Simulation summary

Crystal  Symmetry  Method  Remark  ω_max(Γ) [1/cm]
ordered ZnS0.5Se0.5  P-4m2, No. 115  DFT-HSE06  without LO-TO splitting  317
RhAl7  P4/mmm, No. 123  PET-OMAD-S (machine-learned potential)  without LO-TO splitting  343